DFT results

When CsBa2GeO4F (space group I4/mcm) is calculated with DFT (r2SCAN), the volume is 18.2 Å³/atom.

When the (010) surface plane of triclinic Cu3Ta7O19 (space group #2) is calculated with r²SCAN+U, the surface energy is 1.22 J/m2.

We ran r²SCAN with the coupling to phonons on tetragonal ZrNb3O (space group #129) (spin-orbit: if heavy) and found that its Sommerfeld coefficient γ in r2SCAN, with any correction for spin-orbit coupling is 19.52 mJ/(mol K²).

When rhombohedral (NH4)6Zn6RhF21 (space group #148) is calculated with r²SCAN+rVV10, the formation energy is -1.54 eV/atom.

We ran DFT (r2SCAN) on the (0001) surface plane of rhombohedral Sc3InO6 (space group #146) and found that its surface energy is 1.54 J/m2.

When D022 TaNi3 (space group #139) is calculated with phonons alone in PBEsol, at 300 K, with spin-orbit coupling, the phonon-limited resistivity at 300 K, with spin-orbit coupling is 9.77 μΩ cm and the mean free path of electrons at 300 K, with spin-orbit coupling is 14.2 nm.

We ran AMSET without the carriers' screening of phonons (r²SCAN's bands fitted to HSE06's, with spin-orbit coupling) on trigonal Cd5Se4S (space group #156) and found that its share of polar phonons in the pure crystal's scattering of electrons at 900 K is 95 %, its ratio of the best axis's peak power factor with electrons at 900 K by AMSET to the worst axis's at that doping is 2.6, its peak power factor with electrons at 900 K by AMSET along the best axis is 4.3 μW/(cm K²), its conductivity with 10¹⁹ electrons per cm³ at 900 K by AMSET is 93 S/cm and its mobility with 10¹⁹ electrons per cm³ at 900 K by AMSET is 58 cm²/(V s).

When the (110) surface plane of tetragonal Re5Al3 (space group #123) is calculated with DFT (r2SCAN), the work function is 4.61 eV.